{"compound": "ZrHfO₄", "space_group": "Pc, #7", "system": "Ta_Hf–Sr_Hf complex, polar orthorhombic phase, Hf and Zr in alternate (001) planes, charge -2, spin 1/2, about C1 symmetry, nucleus: O with 1 Ta at 2.04 Å, 1 Zr at 2.13 Å and 1 Hf at 2.14 Å, 2.04 Å from the atom with the most spin", "method": "HSE06 hybrid DFT", "net p spin on the atom (in its PAW sphere) [electrons]": 0.004}
{"compound": "monoclinic HfO2", "space_group": "P21/c", "system": "interstitial Ir, charge 0, spin 1/2, about C1 symmetry, nucleus: O with 3 Hf at 2.13 to 2.22 Å and 1 Ir at 2.15 Å, 2.15 Å from the atom with the most spin", "method": "HSE06 hybrid DFT", "remark": "this charge is never the stable one", "net p spin on the atom (in its PAW sphere) [electrons]": 0.105}
{"compound": "alpha-Al₂O₃", "system": "Mg_Al–Ge_Al complex, charge +1, spin 1/2, about C1 symmetry, nucleus: O with 3 Al at 1.85 to 2.22 Å and 1 Mg at 2.01 Å, with the most spin", "method": "HSE06 hybrid DFT", "remark": "HSE06, which gave the structure, may spread the hole too far", "net p spin on the atom (in its PAW sphere) [electrons]": 0.564}
{"compound": "monoclinic ZrO2", "space_group": "P21/c", "system": "Al on Zr's site next to C on O's site, charge 0, spin 1/2, on the O site with 3 Zr at a mean 2.09 Å, about C1 symmetry, nucleus: O with 1 C at 1.45 Å and 3 Zr at 2.15 to 2.29 Å, 1.45 Å from the atom with the most spin", "method": "HSE06 hybrid DFT", "remark": "this charge is never the stable one", "net p spin on the atom (in its PAW sphere) [electrons]": 0.051}
{"compound": "β-Ga₂O₃", "space_group": "C2/m, #12", "system": "Hf_Ga–Fe_Ga complex, charge +1, spin 5/2, on the Ga site with 6 O at a mean 2.00 Å and the Ga site with 6 O at a mean 2.00 Å, about C1 symmetry, nucleus: O with 3 Ga at 1.87 to 2.10 Å and 1 Fe at 2.05 Å, 2.05 Å from the atom with the most spin", "method": "HSE06 hybrid DFT", "net p spin on the atom (in its PAW sphere) [electrons]": 0.070}